Simulation summary

rhombohedral Cs2K2BeBi2 (R3m) by WC => enthalpy of mixing ΔH_mix from the R-3m end members Cs4BeBi2 and K4BeBi2 14.08 meV atom⁻¹